Computed values

[PET-MAD-S 1.6 (machine-learned potential)] WIr2Si2 (P-3m1) (remark: doubtful: it relaxed to a cell whose proportions differ from the given one's by over 8%): compression modulus = 207 GPa
[AFQMC] cubic aluminium nitride (F-43m): crystal binding energy relative to isolated atoms = 5.801 eV per atom [measured: AlN (wurtzite, P63mc): cohesive energy = 5.835 eV per atom]
[DFT (PBEsol)] Al2AsSb (R3m): single-crystal elastic constant C13 = 33.08 GPa, single-crystal elastic constant C33 = 120.5 GPa, single-crystal elastic constant C44 = 28.84 GPa, ν (Hill average) = 0.271, Vickers hardness (empirical model) = 4.980 GPa, polycrystalline longitudinal sound velocity = 5.113 km/s
[DFT (PBEsol)] Cd5OS4 (I-4m2): calculated band gap = 0.65 eV
[hybrid DFT (HSE06)] Ni2AuAg3 (P4/mmm) (remark: doubtful): lowest zone-center optical phonon frequency (negative if imaginary) = 55.62 cm⁻¹
[hybrid DFT (HSE06)] RbKSb2S4 (C2), +0.8% biaxial strain in the (001) plane: length of lattice vector a = 9.051 Å, b-axis lattice constant = 9.823 Å, c lattice constant = 6.898 Å, crystal density = 3.152 g/cm3, mean distance to the closest neighbouring atom = 2.647 Å, minimum first-shell coordination distance d_min of Rb = 3.333 Å
[hybrid DFT (HSE06)] In2GaNaBr6 (R-3): m_e* = 0.78 m0
[PET-MAD-S 1.6 (machine-learned potential)] HgNa3F6 (R3), under 12 GPa: lowest zone-center optical phonon frequency (negative if imaginary) = 101.7 cm⁻¹